Computed values

RPBE-D3//r²SCAN+rVV10 gives ZnEt2 adsorbed on amorphous Al2O3 with 7.2 OH per nm² (coverage 0.45 per nm², intact) (remark: not checked against measurements; one small patch, and a learned potential made the glass; the surface is metastable, as it has a lower form; at best metastable, as a reacted form is lower in r2SCAN+rVV10) an adsorption energy (negative if bound) of -0.97 eV.

rev-vdW-DF2//r²SCAN+rVV10 predicts that 3-hexyne adsorbed on amorphous SiO2 with 4.1 F per nm² (coverage 0.69 per nm², intact) (remark: not checked against measurements; one small patch, and a learned potential made the glass; the surface is metastable, as it has a lower form) has an adsorption energy (negative if bound) of -0.53 eV.

ωB97M-V//r²SCAN+rVV10 predicts that SF6 adsorbed on Si(110), with one H on each top Si atom (coverage 0.80 per nm², intact) (remark: not checked against measurements) has an adsorption energy (negative if bound) of -0.19 eV.

ωB97M-V//r²SCAN+rVV10 predicts that MgCp2 adsorbed on bare monoclinic HfO2(-111) (coverage 0.76 per nm², intact) (remark: not checked against measurements; partly dissociated, with a bond stretched by over 18%) has an adsorption energy (negative if bound) of -2.35 eV.

RPBE//rev-vdW-DF2 gives adsorbed cyclo-C(CH2CH3)CH2CH2CH2CH on the (10-15) surface of ruthenium (remark: the same calculation in rev-vdW-DF2 missed its lab check) an adsorption energy (negative if bound) of -0.51 eV and a formation energy (against CH4(g) and H2(g)) of 6.29 eV.

vdW-DF2 gives iPrOH adsorbed on bare Mo(110) (coverage 0.89 per nm², intact) (remark: the same calculation in r2SCAN+rVV10 missed its lab check) an adsorption energy (negative if bound) of -0.75 eV.

r²SCAN+rVV10//rev-vdW-DF2 gives SiF2 adsorbed on W(110) (remark: the same calculation in rev-vdW-DF2 missed its lab check) an adsorption energy (negative if bound) of -3.06 eV and a formation energy (against HF(g), SiH4(g) and H2(g)) of -3.91 eV.